First-principles data

Within SG4, a V_Ru⁰ center (next to 4 Al and 4 Ta) in Al3Ru6Ta2Ti [P-3m1, No. 164] (36-atom cell) is found to have a density of states within about 0.4 eV of the Fermi level of 0.497 states/eV per atom.

Within DFT (r2SCAN), a P_Te center in CrPd5Te [P4/mmm, No. 123] (1 in 4) (remark: not the ground state) is found to have a density of states within about 0.4 eV of the Fermi level of 0.711 states/eV per atom, a spin polarisation near the Fermi level of 61.91 %, a net spin moment of the cell of 15.59 μB and a largest spin moment on one atom of 3.676 μB.

SnGe11 [P1] was studied in GFN1-xTB (tight binding), where its density of states within about 0.4 eV of the Fermi level equals 0.067 states/eV per atom.

A Pt_Ru center (site 5 of 8) in IrNi2Ru4 [P3m1, No. 156] (4.17% Pt) was studied in DFT (r2SCAN), where its density of states within about 0.4 eV of the Fermi level equals 1.097 states/eV per atom.

A Ni_Pt center in Pt3V [Pm-3m, No. 221] (1 in 24) was studied in DFT (PBEsol), where its substitution energy equals 0.27 eV.

Within hybrid DFT (HSE06), a Se_S center (site 3 of 6) in Cd2MgS6Zn3 [P3m1, No. 156] (1 in 24) is found to have a calculated widest gap near the Fermi level of 2.382 eV and a calculated gap between filled and empty levels of 2.382 eV.

Within DFT (r2SCAN), a V_In⁰ center in AuInZr [P63/mmc, No. 194] (36-atom cell) is found to have a density of states within about 0.4 eV of the Fermi level of 0.428 states/eV per atom.

Within DFT (PBEsol), the (101) surface of Ba2TeH2 [I4/mmm] (12.4 Å film) is found to have an electron affinity of 0.99 eV.